Calculated properties

Crystal  System  Functional  Remark  Result
the 180° domain wall on (100) in tetragonal Pb0.833Ca0.167TiO3  one random arrangement of 180 sites  HSE06 on r²SCAN+rVV10 geometries  not checked against measurements  wall energy 258 mJ/m²
the 180° domain wall on (010) in polar orthorhombic (Pca21) Zr0.944Ti0.056O2  with the tetragonal pattern kept and the polar layers in register, one random arrangement of 216 sites  PBEsol on r²SCAN+rVV10 geometries  not checked against measurements; the walls aren't all flat  wall energy 246 mJ/m²
(213̄0)-oriented 180° domain wall in Al₀.₈₃₃Ga₀.₁₆₇N with the wurtzite structure  an IDB* with a kink every 2½ cells, whose step moves those kinks, one random arrangement of 216 sites  r²SCAN+rVV10  not checked against measurements  wall energy 315 mJ/m²
180° polarization domain wall on the (010) plane of orthorhombic HfO₂ (space group No. 29, Pca2_1)  with the tetragonal pattern kept and the polar layers in register, strained across the polar axis by 0% along a and +3% along b  r²SCAN+rVV10  not checked against measurements  wall energy 344.2 mJ/m²; change in polarization across the wall (with oxygen staying in its cation tetrahedron) 99.9 μC/cm²; expansion across the wall 8 pm
(112̄0) 180° domain wall in R3c LiTaO₃  the Y wall  DFT-r2SCAN  not checked against measurements  wall energy 82.6 mJ/m²; barrier for the whole wall to move one step 23.7 mJ/m²; change in polarization across the wall 121.7 μC/cm²
(101̄0)-oriented 180° domain wall in Ga₀.₆₆₇Y₀.₃₃₃N with the wurtzite structure  the zigzag inversion boundary IDB*, one random arrangement of 216 sites  HSE06 on r²SCAN+rVV10 geometries  not checked against measurements  wall energy 151 mJ/m²; mean barrier for the wall to move one step, held flat 316 mJ/m²
(112̄0)-oriented 180° domain wall in Al₀.₇₅₀Mg₀.₁₂₅Zr₀.₁₂₅N with the wurtzite structure  the armchair inversion boundary, one random arrangement of 240 sites  r²SCAN on r²SCAN+rVV10 geometries  not checked against measurements  wall energy 251 mJ/m²; mean barrier for the wall to move one step, held flat 187 mJ/m²
the 180° domain wall on (100) in tetragonal PbTi0.667Hf0.333O3  one random arrangement of 180 sites  r²SCAN+rVV10  not checked against measurements; the walls aren't all flat  wall energy 124 mJ/m²
the head-to-tail 90° domain wall on (011) in polar orthorhombic (Pca21) Hf0.75Zr0.25O2  a twin that exchanges b and c, by the operation (a,c,-b), cations ordered with one Zr in each 12-atom cell  DFT-PBEsol  not checked against measurements  wall energy 555.3 mJ/m²; barrier for the whole wall to move one step (with oxygen staying in its cation tetrahedron) 128.9 mJ/m²; change in polarization across the wall (with oxygen staying in its cation tetrahedron) 77.1 μC/cm²
(101̄0)-oriented 180° domain wall in AgI with the wurtzite structure  the zigzag inversion boundary IDB*, at -3% biaxial strain across the polar axis  DFT-r2SCAN  not checked against measurements; a lower form on the path isn't counted  wall energy -19.1 mJ/m²; barrier for the whole wall to move one step 73.2 mJ/m²
the 180° domain wall on (21-30) in wurtzite Al0.917Sc0.083N  an IDB* with a kink every 2½ cells, whose step moves those kinks, one random arrangement of 216 sites  HSE06 on r²SCAN+rVV10 geometries  not checked against measurements  wall energy 247 mJ/m²
180° polarization domain wall on the (010) plane of orthorhombic Hf₀.₅Zr₀.₅O₂ (space group No. 29, Pca2_1)  with the tetragonal pattern reversed and the polar layers in register, which is locally Pbca, cations ordered in planes that alternate along c, at -1% biaxial strain across the polar axis  r²SCAN+rVV10  not checked against measurements  wall energy -50.1 mJ/m²; barrier for the whole wall to move one step (with oxygen crossing the cation plane) 198.3 mJ/m²; change in polarization across the wall (with oxygen crossing the cation plane) 132.9 μC/cm²; expansion across the wall -3 pm
(112̄0)-oriented 180° domain wall in AlN with the wurtzite structure  the armchair inversion boundary, at +5% biaxial strain across the polar axis  r²SCAN+rVV10  not checked against measurements  wall energy 225.8 mJ/m²; barrier for the whole wall to move one step 171.4 mJ/m²; field that removes the barrier for the whole wall to move at 0 K 17 MV/cm; change in polarization across the wall 222.1 μC/cm²
the 180° domain wall on (100) in polar orthorhombic (Pca21) ZrO2  with the tetragonal pattern kept and the polar layers in register, strained across the polar axis by 0% along a and -3% along b  DFT-r2SCAN  not checked against measurements  wall energy 277.7 mJ/m²; barrier for the whole wall to move one step (with oxygen staying in its cation tetrahedron) 69.6 mJ/m²; change in polarization across the wall (with oxygen staying in its cation tetrahedron) 116.6 μC/cm²
the 180° domain wall on (10-10) in wurtzite LiI  the zigzag inversion boundary IDB*  r²SCAN+rVV10  not checked against measurements  wall energy 27.8 mJ/m²; barrier for the whole wall to move one step 61.1 mJ/m²; field that removes the barrier for the whole wall to move at 0 K 18 MV/cm; change in polarization across the wall 44.7 μC/cm²
the 180° domain wall on (10-10) in wurtzite AlP  the zigzag inversion boundary IDB*, at +3% biaxial strain across the polar axis  r²SCAN+rVV10  not checked against measurements  wall energy 170.2 mJ/m²; barrier for the whole wall to move one step 387.7 mJ/m²; field that removes the barrier for the whole wall to move at 0 K 29 MV/cm; change in polarization across the wall 173.4 μC/cm²
the 180° domain wall on (21-30) in wurtzite InN  an IDB* with a kink every 2½ cells, whose step moves those kinks, at +4% biaxial strain across the polar axis  DFT-PBEsol  not checked against measurements; one structure has almost no gap  wall energy 177.5 mJ/m²; barrier for the whole wall to move one step 80.1 mJ/m²
(100)-oriented 180° domain wall in tetragonal Pb₀.₅₀₀Sr₀.₅₀₀TiO₃  one random arrangement of 180 sites  HSE06 on r²SCAN+rVV10 geometries  not checked against measurements  wall energy 56 mJ/m²
the 180° domain wall on (10-10) in wurtzite Al0.870La0.130N  the zigzag inversion boundary IDB*, one random arrangement of 216 sites  PBEsol on r²SCAN+rVV10 geometries  not checked against measurements; the walls aren't all flat  wall energy 182 mJ/m²; mean barrier for the wall to move one step, held flat 510 mJ/m²
the 180° domain wall on (31-40) in wurtzite ZnS  an IDB* with a kink every 3½ cells, whose step moves those kinks, at -4% biaxial strain across the polar axis  HSE06 on r²SCAN+rVV10 geometries  not checked against measurements  wall energy 205.2 mJ/m²; barrier for the whole wall to move one step 83.3 mJ/m²
the 180° domain wall on (10-10) in wurtzite Ga0.954B0.046N  the zigzag inversion boundary IDB*, one random arrangement of 216 sites  LDA on r²SCAN+rVV10 geometries  not checked against measurements  wall energy 343 mJ/m²; mean barrier for the wall to move one step, held flat 575 mJ/m²
(101̄0)-oriented 180° domain wall in Ga₀.₅₀₀Sc₀.₅₀₀N with the wurtzite structure  the zigzag inversion boundary IDB*, one random arrangement of 216 sites  r²SCAN on r²SCAN+rVV10 geometries  not checked against measurements  wall energy 171 mJ/m²; mean barrier for the wall to move one step, held flat 164 mJ/m²
(101̄0)-oriented 180° domain wall in Al₀.₆₆₇Mg₀.₁₆₇Hf₀.₁₆₇N with the wurtzite structure  the zigzag inversion boundary IDB*, one random arrangement of 216 sites  PBEsol on r²SCAN+rVV10 geometries  not checked against measurements  wall energy 169 mJ/m²; mean barrier for the wall to move one step, held flat 286 mJ/m²
the 180° domain wall on (010) in polar orthorhombic (Pca21) Hf0.875Ce0.125O2  with the tetragonal pattern kept and the polar layers in register, one random arrangement of 216 sites  LDA on r²SCAN+rVV10 geometries  not checked against measurements  wall energy 326 mJ/m²; mean barrier for the wall to move one step, held flat (with oxygen staying in its cation tetrahedron) 17 mJ/m²
180° polarization domain wall on the (010) plane of orthorhombic Zr₀.₇₅Hf₀.₂₅O₂ (space group No. 29, Pca2_1)  with the tetragonal pattern kept and the polar layers in register, cations ordered with one Hf in each 12-atom cell  DFT-PBEsol  not checked against measurements  wall energy 335.5 mJ/m²; barrier for the whole wall to move one step (with oxygen staying in its cation tetrahedron) 27.2 mJ/m²; change in polarization across the wall (with oxygen staying in its cation tetrahedron) 108.9 μC/cm²
(101̄0)-oriented 180° domain wall in Ga₀.₆₃₀Sc₀.₃₇₀N with the wurtzite structure  the zigzag inversion boundary IDB*, one random arrangement of 216 sites  LDA on r²SCAN+rVV10 geometries  not checked against measurements  wall energy 193 mJ/m²; mean barrier for the wall to move one step, held flat 301 mJ/m²
(112̄0)-oriented 180° domain wall in GaN with the wurtzite structure  the armchair inversion boundary  HSE06 on r²SCAN+rVV10 geometries  not checked against measurements  wall energy 361.6 mJ/m²; barrier for the whole wall to move one step 316.5 mJ/m²
the 180° domain wall on (11-20) in wurtzite Al0.833Gd0.167N  the armchair inversion boundary, one random arrangement of 240 sites  r²SCAN+rVV10  not checked against measurements  wall energy 253 mJ/m²
(101̄0)-oriented 180° domain wall in SiC with the wurtzite structure  the zigzag inversion boundary IDB*, at -4% biaxial strain across the polar axis  DFT-r2SCAN  not checked against measurements  wall energy 552.8 mJ/m²; barrier for the whole wall to move one step 1244.8 mJ/m²; change in polarization across the wall 419.4 μC/cm²
the 180° domain wall on (10-10) in wurtzite Al0.833Sc0.083Ga0.083N  the zigzag inversion boundary IDB*, one random arrangement of 216 sites  LDA on r²SCAN+rVV10 geometries  not checked against measurements  wall energy 242 mJ/m²; mean barrier for the wall to move one step, held flat 502 mJ/m²
(213̄0)-oriented 180° domain wall in Zn₀.₇₅₀Mg₀.₂₅₀O with the wurtzite structure  an IDB* with a kink every 2½ cells, whose step moves those kinks, one random arrangement of 216 sites  r²SCAN+rVV10  not checked against measurements  wall energy 195 mJ/m²
the 180° domain wall on (11-20) in wurtzite Ga0.567Sc0.433N  the armchair inversion boundary, one random arrangement of 240 sites  r²SCAN+rVV10  not checked against measurements  wall energy 221 mJ/m²; mean barrier for the wall to move one step, held flat 141 mJ/m²